DFT-HSE06 gives La substituting for Y (next to 2 Au and 4 Se) in Y5AuSe4 in I4/m (1 in 20) a near-Fermi-level density of states (DOS, window half-width ≈ 0.4 eV) of 0.351 states/eV per atom.